Calculated properties

We ran r2SCAN on CoBaOS (Cmcm) (at 300 K) and found that its lattice thermal conductivity is 3.6 W/(m K), its isotopically pure lattice thermal conductivity is 3.6 W/(m K), its lattice thermal conductivity in 100 nm grains is 2.5 W/(m K), its lattice thermal diffusivity is 1.8 mm²/s, its isochoric heat capacity is 1.95 MJ/(m³ K) and its heat capacity weighted anharmonic linewidth percent of frequency is 2.7.
We ran r2SCAN + spin-orbit coupling on PdSeO₃ (P2₁/m) (remark: The undoped crystal's own electrons and holes change the coefficient by 10 μV/K or more up to 10¹⁸ per cm³ at 900 K, and the second set's often at heavier doping and lower temperature too. Those values hang on the gap, and on giving electrons and holes the same relaxation time. r2SCAN usually makes a gap too narrow. HSE06 gives these bands a gap of 2.80 eV) and found that its undoped Seebeck coefficient (best conducting, 900 K) is 763 μV/K, its undoped Seebeck coefficient (second, 900 K) is -571 μV/K and its undoped Seebeck coefficient (third, 900 K) is -544 μV/K.
We ran r2SCAN on Ti₄CaN₆ (Cmcm) and found that its highest polar longitudinal frequency is 904 cm-1.
We ran HSE06 on GdLiP₄O₁₂ (C2/c) and found that its electronic permittivity is 2.56, its refractive index is 1.60, its birefringence is 0.016, its reflectance below the gap is 0.053 and its electronic polarisability is 18.3 Å³ per formula unit.